First-principles data

When HgN2 in C2/m is calculated with HSE06 hybrid DFT, the calculated Eg is 0.93 eV. When W2TiC3 (tungsten titanium carbide) in I4/mmm is calculated with r2SCAN meta-GGA, the ΔEf is -0.28 eV per atom. We ran DFT (PBEsol) on AgIr2CuAl4 intermetallic in P4mm and found that its density of states N(E) averaged over approximately EF ± 0.2 eV is 0.263 states/eV per atom, its G_VRH is 64.30 GPa, its Hill-averaged Young's modulus is 170.4 GPa, its elastic stiffness coefficient c11 is 274.2 GPa, its elastic stiffness coefficient c12 is 119.2 GPa and its elastic stiffness coefficient c13 is 135.3 GPa. When TiMoGeC3 in P3m1 (biaxial ε∥ = +0.8%, (0001) plane) is calculated with LAK, the density of states N(E) averaged over approximately EF ± 0.4 eV is 0.161 states/eV per atom. We ran LAK on AgAuAl2O4 (silver gold aluminum oxide) in P-6m2 (superlattice, 1/1 stacking) and found that its volume is 11.5 Å3/atom. When ordered WSe0.75S0.75Te0.5 in P1 is calculated with r²SCAN+rVV10 (remark: doubtful: it includes the strain energy of another functional's geometry), the ΔEf is -0.57 eV per atom. We ran PET-MAD-S 1.6 (machine-learned potential) on Hf2ZrRh in P4/mmm (-0.8% uniaxial strain along [110]) and found that its lowest zone-centre optic mode frequency (negative when imaginary) is 83.40 1/cm. We ran SOGGA on Sc2PbTiO6 (scandium lead titanium oxide) in R3 ((0001)-plane biaxial strain: +3.6%, cell clamped out of plane) and found that its mean high-frequency relative permittivity is 6.182, its long-wavelength refractive index n∞ averaged over polarisation directions is 2.486 and its optical anisotropy Δn (ne − no) is -0.134. We ran r²SCAN+rVV10 on ZrPdNiSn intermetallic in F-43m and found that its volume is 16.6 Å3/atom. We ran DFT (PBEsol) on copper aluminum ditelluride in R3m (+3% [1-100] uniaxial strain) and found that its lowest zone-centre optic mode frequency (negative when imaginary) is 37.77 1/cm. We ran r2SCAN meta-GGA on ordered InP0.5As0.5 in P3m1 and found that its volume is 27.1 Å3/atom. When ordered Zr0.5Ti0.25Hf0.25N in P3m1 is calculated with PET-OMat-S (machine-learned potential) (remark: without LO-TO splitting), the top zone-centre optical mode is 642 1/cm.